Calculated properties

## amorphous oxide with a metal composition of In:Ga:Zn = 10:1:1, O atom (neighbours In at 2.15 Å (which has 3 O), In at 2.17 Å (5 O), In at 2.19 Å (5 O), In at 2.37 Å (6 O); 2.45 Å from the defect) at an O vacancy (charge 0; the missing O was bonded to 3 In; nearest metals In at 1.5 Å, In at 1.9 Å, In at 2.6 Å, In at 3.0 Å and In at 3.5 Å), spectral broadening 1 eV, measured ZnO peak used as the energy calibration standard
r2SCAN with half a core hole results
remark: such values missed their lab check; a learned potential made the glass
rising-edge energy at 0.25 Mb in the O K-edge absorption spectrum: 530.97 eV
center of mass of the O K-edge XAS spectrum between 528 and 548 eV: 538.05 eV
O K-edge XAS peak position (1st of 4 peaks): 533.3 eV
energy of the 2nd of 4 maxima in the oxygen K-edge X-ray absorption spectrum: 535.0 eV
energy of the 3rd of 4 absorption maxima at the oxygen K edge: 538.2 eV
oxygen K-edge absorption peak energy (4th of 4 peaks): 546.6 eV